DFT results

compound & space group & case & theory & remark & result \\
\hline
Fe$_{4}$GaN$_{2}$Zn & P$\bar{6}$m2 & - & r²SCAN & - & density of states N(E) averaged over approximately E$_{F}$ ± 0.2 eV 0.423 states/eV per atom; DOS spin polarization near E$_{F}$ -6.45 %; maximum site-projected spin moment 2.708 μB \\
Cu$_{2}$Pd$_{2}$Sn & C2/m & +2% (001) biaxial strain & r²SCAN & - & density of states N(E) averaged over approximately E$_{F}$ ± 0.2 eV 0.376 states/eV per atom; strain-induced change in total energy 2.854 meV per atom; average in-plane stress (σ$_{xx}$ + σ$_{yy}$)/2 (tensile > 0) 1.806 GPa \\
orthorhombic ordered AuTe0.5S0.5 & Cmc21, orthorhombic & - & vdW-DF-cx & - & density of states N(E) averaged over approximately E$_{F}$ ± 0.2 eV 0.265 states/eV per atom \\
Pd$_{4}$RhSc$_{5}$ & P4/mmm & - & r²SCAN & - & density of states N(E) averaged over approximately E$_{F}$ ± 0.2 eV 0.561 states/eV per atom \\
InLu$_{2}$NSc & P4/mmm & at the lattice parameters of Y$_{2}$ScInN & BEEF-vdW & - & density of states N(E) averaged over approximately E$_{F}$ ± 0.2 eV 0.509 states/eV per atom; Hill shear modulus 60.58 GPa; Young's modulus E in the Hill approximation 143.1 GPa; elastic constant C$_{11}$ 147.0 GPa; elastic constant C$_{12}$ 24.29 GPa; elastic constant C$_{13}$ 43.08 GPa \\
V$_{3}$W$_{2}$ & C2/m & - & r²SCAN & - & density of states N(E) averaged over approximately E$_{F}$ ± 0.2 eV 1.043 states/eV per atom; Hill shear modulus 59.78 GPa; Young's modulus E in the Hill approximation 165.7 GPa; Poisson's ratio (Voigt–Reuss–Hill average) 0.386; longitudinal wave speed c$_{L}$ in a polycrystal 5.151 km/s; isotropic aggregate V$_{S}$ 2.223 km/s \\
CoNiP & P4/nmm & +1.5% biaxial strain in the (100) plane & PBEsol & doubtful: the average over energy may be far from the value at the Fermi level itself, and can even change the other way & density of states N(E) averaged over approximately E$_{F}$ ± 0.2 eV 0.219 states/eV per atom \\
BaBiCdCl & P4/nmm & - & PBEsol & - & density of states N(E) averaged over approximately E$_{F}$ ± 0.2 eV 0.064 states/eV per atom; Hill shear modulus 12.99 GPa; Young's modulus E in the Hill approximation 34.42 GPa; elastic constant C$_{11}$ 65.06 GPa; elastic constant C$_{12}$ 24.20 GPa; elastic constant C$_{13}$ 22.57 GPa \\
CFe$_{2}$SnW & P4/mmm & at the lattice parameters of Fe$_{2}$CrCSn & PBEsol & - & density of states N(E) averaged over approximately E$_{F}$ ± 0.2 eV 0.733 states/eV per atom; DOS spin polarization near E$_{F}$ -12.44 %; Hill shear modulus 141.5 GPa; Young's modulus E in the Hill approximation 369.4 GPa; elastic constant C$_{11}$ 467.9 GPa; elastic constant C$_{12}$ 177.5 GPa \\
LaPtPd2Ga2 & Cmmm & - & LAK & - & density of states N(E) averaged over approximately E$_{F}$ ± 0.2 eV 0.459 states/eV per atom \\
Fe$_{3}$Ni & P6$_{3}$/mmc & at a pressure of 8 GPa & PBEsol & doubtful & density of states N(E) averaged over approximately E$_{F}$ ± 0.2 eV 1.715 states/eV per atom \\
MnRuSi4 & P4/mmm & - & PBEsol & doubtful & density of states N(E) averaged over approximately E$_{F}$ ± 0.2 eV 0.453 states/eV per atom \\
AlBa$_{4}$Mg$_{3}$ & P4/mmm & - & HSE06 & - & density of states N(E) averaged over approximately E$_{F}$ ± 0.2 eV 0.810 states/eV per atom \\
AsNbO$_{2}$Sr & P4/mmm & - & LAK & - & density of states N(E) averaged over approximately E$_{F}$ ± 0.2 eV 0.054 states/eV per atom \\
AlV$_{2}$W & P4$_{2}$/mmc & - & LDA & - & density of states N(E) averaged over approximately E$_{F}$ ± 0.2 eV 1.026 states/eV per atom \\
BaAlBr6 & Fm-3m & - & MS-B86bl & - & density of states N(E) averaged over approximately E$_{F}$ ± 0.2 eV 1.490 states/eV per atom \\
CoNi4 & I4/mmm & on the lattice of RhNi4 & LDA & - & density of states N(E) averaged over approximately E$_{F}$ ± 0.2 eV 1.469 states/eV per atom; DOS spin polarization near E$_{F}$ -77.23 %; maximum site-projected spin moment 1.696 μB; orbital moment m$_{orb}$ of the most strongly magnetic element 0.088 μB \\
BaPt3Si & P4/nmm & - & PBEsol & - & density of states N(E) averaged over approximately E$_{F}$ ± 0.2 eV 0.256 states/eV per atom; Hill shear modulus 54.76 GPa; Young's modulus E in the Hill approximation 144.8 GPa; elastic constant C$_{11}$ 197.5 GPa; elastic constant C$_{12}$ 74.34 GPa; elastic constant C$_{13}$ 119.1 GPa \\
Sc2AlCo3 & R-3m & on the lattice of Sc2FeCo3 & AM05 & - & density of states N(E) averaged over approximately E$_{F}$ ± 0.2 eV 1.249 states/eV per atom \\
Co$_{2}$IrNb & Amm2 & - & vdW-DF-C09 & - & density of states N(E) averaged over approximately E$_{F}$ ± 0.2 eV 0.828 states/eV per atom \\
Mo$_{5}$Ta$_{2}$ & C2/m & at the lattice parameters of V$_{2}$Mo$_{5}$ & r²SCAN+rVV10 & - & density of states N(E) averaged over approximately E$_{F}$ ± 0.2 eV 0.461 states/eV per atom \\
CoCuTi & I4mm & - & LDA (VWN) & - & density of states N(E) averaged over approximately E$_{F}$ ± 0.2 eV 0.821 states/eV per atom; average v$_{F}$ 2.033 10⁵ m/s; maximum site-projected spin moment 0.000 μB \\
Cd$_{2}$Ti$_{5}$Zn & I4/mmm & - & r²SCAN & - & density of states N(E) averaged over approximately E$_{F}$ ± 0.2 eV 1.013 states/eV per atom \\
ZnSnBi2 & Pmmn & - & MGGAC & - & density of states N(E) averaged over approximately E$_{F}$ ± 0.2 eV 0.433 states/eV per atom \\